First-principles data

Q: What does PBE+U give for BaSrV2O6 (P63/mmc)?
A: The volume is 13.1 Å^3/atom.

Q: What does r²SCAN+rVV10 give for B-Ta2O5 (C2/c) (at 2 GPa)?
A: The m_e* is 1.77 m0.

Q: What does GFN1-xTB (tight binding) give for BiTe (P6_3/mmc, #194) (started as NiAs type)?
A: The total-energy difference E − E_P-3m1 is 227.6 meV per atom.

Task: estimate the rev-vdW-DF2 result for Ta3NbC4 (Pm-3m, #221).
Answer: N(E_F) 0.349 states/eV per atom